Computed values

Crystal	Space group	Case	Functional	Remark	Result
CaRh<sub>2</sub>O<sub>4</sub>	Pnma	conduction electrons	HSE06 with spin–orbit coupling	-	Seebeck coefficient at 900 K (doping 1e+18 per cm³) -724 μV/K; Seebeck coefficient at 900 K (doping 1e+19 per cm³) -527 μV/K; Seebeck coefficient at 900 K (doping 1e+20 per cm³) -335 μV/K; Seebeck coefficient at 900 K (doping 1e+21 per cm³) -175 μV/K
YB4	P4/mbm	holes	HSE06 with spin–orbit coupling	-	Seebeck coefficient at 900 K (doping 1e+18 per cm³) 3 μV/K; Seebeck coefficient at 900 K (doping 1e+19 per cm³) 3 μV/K; Seebeck coefficient at 900 K (doping 1e+20 per cm³) 4 μV/K; Seebeck coefficient at 900 K (doping 1e+21 per cm³) 12 μV/K
BaZnTiSe<sub>4</sub>	P4/nbm	conduction electrons	r2SCAN with spin–orbit coupling	-	Seebeck coefficient at 900 K (doping 1e+18 per cm³) -776 μV/K; Seebeck coefficient at 900 K (doping 1e+19 per cm³) -578 μV/K; Seebeck coefficient at 900 K (doping 1e+20 per cm³) -382 μV/K; Seebeck coefficient at 900 K (doping 1e+21 per cm³) -194 μV/K
Ge2TeSe	Pmc21	holes	r2SCAN with spin–orbit coupling	The undoped crystal's own electrons and holes change the coefficient by 10 μV/K or more up to 10¹⁹ per cm³ at 600 K and up to 10²⁰ at 900 K, and the second set's often at heavier doping and lower temperature too. Those values hang on the gap, and on giving electrons and holes the same relaxation time. r2SCAN usually makes a gap too narrow. HSE06 gives these bands a gap of 0.36 eV	Seebeck coefficient at 900 K (doping 1e+18 per cm³) 65 μV/K; Seebeck coefficient at 900 K (doping 1e+19 per cm³) 129 μV/K; Seebeck coefficient at 900 K (doping 1e+20 per cm³) 258 μV/K; Seebeck coefficient at 900 K (doping 1e+21 per cm³) 117 μV/K
CaYAgSe3	P21/m	holes	HSE06 with spin–orbit coupling	-	Seebeck coefficient at 900 K (doping 1e+18 per cm³) 645 μV/K; Seebeck coefficient at 900 K (doping 1e+19 per cm³) 447 μV/K; Seebeck coefficient at 900 K (doping 1e+20 per cm³) 251 μV/K; Seebeck coefficient at 900 K (doping 1e+21 per cm³) 81 μV/K
α-Bi(SeO<sub>3</sub>)Cl	-	conduction electrons	r2SCAN with spin–orbit coupling	-	Seebeck coefficient at 900 K (doping 1e+18 per cm³) -771 μV/K; Seebeck coefficient at 900 K (doping 1e+19 per cm³) -572 μV/K; Seebeck coefficient at 900 K (doping 1e+20 per cm³) -374 μV/K; Seebeck coefficient at 900 K (doping 1e+21 per cm³) -178 μV/K
Ba3Hf2O5S2	I4/mmm	electrons	HSE06 with spin–orbit coupling	-	Seebeck coefficient at 900 K (doping 1e+18 per cm³) -680 μV/K; Seebeck coefficient at 900 K (doping 1e+19 per cm³) -482 μV/K; Seebeck coefficient at 900 K (doping 1e+20 per cm³) -287 μV/K; Seebeck coefficient at 900 K (doping 1e+21 per cm³) -125 μV/K
CuGaTeSe	Cc	conduction electrons	HSE06 with spin–orbit coupling	-	Seebeck coefficient at 900 K (doping 1e+18 per cm³) -409 μV/K; Seebeck coefficient at 900 K (doping 1e+19 per cm³) -235 μV/K; Seebeck coefficient at 900 K (doping 1e+20 per cm³) -150 μV/K
half-Heusler YPtSb	-	conduction electrons	r2SCAN with spin–orbit coupling	The undoped crystal's own electrons and holes change the coefficient by 10 μV/K or more up to 10¹⁸ per cm³ at 600 K and up to 10¹⁹ at 900 K, and the second set's often at heavier doping and lower temperature too. Those values, of which some even have their sign reversed, hang on the gap, and on giving electrons and holes the same relaxation time. HSE06 gives these bands a gap of 0.58 eV	Seebeck coefficient at 900 K (doping 1e+18 per cm³) 23 μV/K; Seebeck coefficient at 900 K (doping 1e+19 per cm³) -204 μV/K; Seebeck coefficient at 900 K (doping 1e+20 per cm³) -316 μV/K; Seebeck coefficient at 900 K (doping 1e+21 per cm³) -172 μV/K
AlH<sub>3</sub>	R-3c	p-type conduction	r2SCAN with spin–orbit coupling	-	Seebeck coefficient at 900 K (doping 1e+18 per cm³) 894 μV/K; Seebeck coefficient at 900 K (doping 1e+19 per cm³) 696 μV/K; Seebeck coefficient at 900 K (doping 1e+20 per cm³) 497 μV/K; Seebeck coefficient at 900 K (doping 1e+21 per cm³) 297 μV/K
Sn(SeO<sub>3</sub>)<sub>2</sub>	P2<sub>1</sub>/c	p-type conduction	r2SCAN with spin–orbit coupling	-	Seebeck coefficient at 900 K (doping 1e+18 per cm³) 787 μV/K; Seebeck coefficient at 900 K (doping 1e+19 per cm³) 589 μV/K; Seebeck coefficient at 900 K (doping 1e+20 per cm³) 391 μV/K; Seebeck coefficient at 900 K (doping 1e+21 per cm³) 199 μV/K
Al<sub>2</sub>SnO<sub>4</sub>	Ama2	conduction electrons	HSE06 with spin–orbit coupling	-	Seebeck coefficient at 900 K (doping 1e+18 per cm³) -711 μV/K; Seebeck coefficient at 900 K (doping 1e+19 per cm³) -513 μV/K; Seebeck coefficient at 900 K (doping 1e+20 per cm³) -317 μV/K; Seebeck coefficient at 900 K (doping 1e+21 per cm³) -132 μV/K
rock-salt RbI	Fm-3m	holes	r2SCAN with spin–orbit coupling	-	Seebeck coefficient at 900 K (doping 1e+18 per cm³) 785 μV/K; Seebeck coefficient at 900 K (doping 1e+19 per cm³) 587 μV/K; Seebeck coefficient at 900 K (doping 1e+20 per cm³) 389 μV/K; Seebeck coefficient at 900 K (doping 1e+21 per cm³) 200 μV/K
Ag<sub>3</sub>SbSe<sub>2</sub>S<sub>2</sub>	C2	conduction electrons	HSE06 with spin–orbit coupling	-	Seebeck coefficient at 900 K (doping 1e+18 per cm³) -447 μV/K; Seebeck coefficient at 900 K (doping 1e+19 per cm³) -257 μV/K; Seebeck coefficient at 900 K (doping 1e+20 per cm³) -112 μV/K
Sc(NH3)Cl3	P-1	electrons	r2SCAN with spin–orbit coupling	The electrons are so heavy that they may hop rather than move in bands, which the calculation assumes	Seebeck coefficient at 900 K (doping 1e+18 per cm³) -809 μV/K; Seebeck coefficient at 900 K (doping 1e+19 per cm³) -611 μV/K; Seebeck coefficient at 900 K (doping 1e+20 per cm³) -412 μV/K; Seebeck coefficient at 900 K (doping 1e+21 per cm³) -215 μV/K
Al2SeS2	I41md	electrons	HSE06 with spin–orbit coupling	-	Seebeck coefficient at 900 K (doping 1e+18 per cm³) -519 μV/K; Seebeck coefficient at 900 K (doping 1e+19 per cm³) -323 μV/K; Seebeck coefficient at 900 K (doping 1e+20 per cm³) -150 μV/K
Ag2GaAlSe4	I-4	electrons	r2SCAN with spin–orbit coupling	-	Seebeck coefficient at 900 K (doping 1e+18 per cm³) -392 μV/K; Seebeck coefficient at 900 K (doping 1e+19 per cm³) -205 μV/K; Seebeck coefficient at 900 K (doping 1e+20 per cm³) -73 μV/K
Ti<sub>9</sub>SnO<sub>20</sub>	C2/m	conduction electrons	r2SCAN with spin–orbit coupling	-	Seebeck coefficient at 900 K (doping 1e+18 per cm³) -825 μV/K; Seebeck coefficient at 900 K (doping 1e+19 per cm³) -627 μV/K; Seebeck coefficient at 900 K (doping 1e+20 per cm³) -429 μV/K; Seebeck coefficient at 900 K (doping 1e+21 per cm³) -231 μV/K
SrIr2P2	P3221	electrons	HSE06 with spin–orbit coupling	-	Seebeck coefficient at 900 K (doping 1e+18 per cm³) -76 μV/K; Seebeck coefficient at 900 K (doping 1e+19 per cm³) -149 μV/K; Seebeck coefficient at 900 K (doping 1e+20 per cm³) -308 μV/K; Seebeck coefficient at 900 K (doping 1e+21 per cm³) -154 μV/K
Ca<sub>4</sub>SbPO	I4mm	conduction electrons	HSE06 with spin–orbit coupling	-	Seebeck coefficient at 900 K (doping 1e+18 per cm³) -514 μV/K; Seebeck coefficient at 900 K (doping 1e+19 per cm³) -319 μV/K; Seebeck coefficient at 900 K (doping 1e+20 per cm³) -150 μV/K
CdC<sub>5</sub>ONH<sub>5</sub>Cl<sub>2</sub>	C2/c	p-type conduction	HSE06 with spin–orbit coupling	-	Seebeck coefficient at 900 K (doping 1e+18 per cm³) 756 μV/K; Seebeck coefficient at 900 K (doping 1e+19 per cm³) 558 μV/K; Seebeck coefficient at 900 K (doping 1e+20 per cm³) 359 μV/K; Seebeck coefficient at 900 K (doping 1e+21 per cm³) 150 μV/K
weberite-type La<sub>3</sub>TaO<sub>7</sub>	-	conduction electrons	HSE06 with spin–orbit coupling	-	Seebeck coefficient at 900 K (doping 1e+18 per cm³) -758 μV/K; Seebeck coefficient at 900 K (doping 1e+19 per cm³) -560 μV/K; Seebeck coefficient at 900 K (doping 1e+20 per cm³) -361 μV/K; Seebeck coefficient at 900 K (doping 1e+21 per cm³) -158 μV/K
Na<sub>3</sub>AlAs<sub>2</sub>	Ibam	conduction electrons	r2SCAN with spin–orbit coupling	-	Seebeck coefficient at 900 K (doping 1e+18 per cm³) -524 μV/K; Seebeck coefficient at 900 K (doping 1e+19 per cm³) -336 μV/K; Seebeck coefficient at 900 K (doping 1e+20 per cm³) -191 μV/K; Seebeck coefficient at 900 K (doping 1e+21 per cm³) -87 μV/K
CsCuS<sub>4</sub>	P2<sub>1</sub>2<sub>1</sub>2<sub>1</sub>	p-type conduction	HSE06 with spin–orbit coupling	The holes are so heavy that they may hop rather than move in bands, which the calculation assumes	Seebeck coefficient at 900 K (doping 1e+18 per cm³) 832 μV/K; Seebeck coefficient at 900 K (doping 1e+19 per cm³) 633 μV/K; Seebeck coefficient at 900 K (doping 1e+20 per cm³) 435 μV/K; Seebeck coefficient at 900 K (doping 1e+21 per cm³) 236 μV/K
chalcopyrite BeSiAs<sub>2</sub>	-	conduction electrons	HSE06 with spin–orbit coupling	-	Seebeck coefficient at 900 K (doping 1e+18 per cm³) -647 μV/K; Seebeck coefficient at 900 K (doping 1e+19 per cm³) -449 μV/K; Seebeck coefficient at 900 K (doping 1e+20 per cm³) -258 μV/K; Seebeck coefficient at 900 K (doping 1e+21 per cm³) -104 μV/K
Dy2O2(SO4)	C2/c	electrons	HSE06	-	Seebeck coefficient at 900 K (doping 1e+18 per cm³) -660 μV/K; Seebeck coefficient at 900 K (doping 1e+19 per cm³) -462 μV/K; Seebeck coefficient at 900 K (doping 1e+20 per cm³) -268 μV/K; Seebeck coefficient at 900 K (doping 1e+21 per cm³) -97 μV/K
KSb4F13	I4/m	holes	HSE06 with spin–orbit coupling	The holes are so heavy that they may hop rather than move in bands, which the calculation assumes	Seebeck coefficient at 900 K (doping 1e+18 per cm³) 830 μV/K; Seebeck coefficient at 900 K (doping 1e+19 per cm³) 631 μV/K; Seebeck coefficient at 900 K (doping 1e+20 per cm³) 433 μV/K; Seebeck coefficient at 900 K (doping 1e+21 per cm³) 238 μV/K
Ag<sub>2</sub>InBS<sub>4</sub>	I-4	p-type conduction	HSE06 with spin–orbit coupling	-	Seebeck coefficient at 900 K (doping 1e+18 per cm³) 764 μV/K; Seebeck coefficient at 900 K (doping 1e+19 per cm³) 566 μV/K; Seebeck coefficient at 900 K (doping 1e+20 per cm³) 369 μV/K; Seebeck coefficient at 900 K (doping 1e+21 per cm³) 183 μV/K
NaBeSb	P63/mmc	electrons	r2SCAN with spin–orbit coupling	The undoped crystal's own electrons and holes change the coefficient by 10 μV/K or more up to 10¹⁸ per cm³ at 900 K, and the second set's often at heavier doping and lower temperature too. Those values hang on the gap, and on giving electrons and holes the same relaxation time. r2SCAN usually makes a gap too narrow. HSE06 gives these bands a gap of 1.28 eV	Seebeck coefficient at 900 K (doping 1e+18 per cm³) -623 μV/K; Seebeck coefficient at 900 K (doping 1e+19 per cm³) -546 μV/K; Seebeck coefficient at 900 K (doping 1e+20 per cm³) -350 μV/K; Seebeck coefficient at 900 K (doping 1e+21 per cm³) -165 μV/K
Ca2Mg2As2O	I4/mmm	electrons	r2SCAN with spin–orbit coupling	-	Seebeck coefficient at 900 K (doping 1e+18 per cm³) -507 μV/K; Seebeck coefficient at 900 K (doping 1e+19 per cm³) -312 μV/K; Seebeck coefficient at 900 K (doping 1e+20 per cm³) -137 μV/K
ScAlTeO<sub>6</sub>	P-31c	p-type conduction	HSE06 with spin–orbit coupling	-	Seebeck coefficient at 900 K (doping 1e+18 per cm³) 883 μV/K; Seebeck coefficient at 900 K (doping 1e+19 per cm³) 685 μV/K; Seebeck coefficient at 900 K (doping 1e+20 per cm³) 487 μV/K; Seebeck coefficient at 900 K (doping 1e+21 per cm³) 290 μV/K
orthorhombic InVO<sub>4</sub>	-	p-type conduction	r2SCAN with spin–orbit coupling	-	Seebeck coefficient at 900 K (doping 1e+18 per cm³) 844 μV/K; Seebeck coefficient at 900 K (doping 1e+19 per cm³) 645 μV/K; Seebeck coefficient at 900 K (doping 1e+20 per cm³) 448 μV/K; Seebeck coefficient at 900 K (doping 1e+21 per cm³) 257 μV/K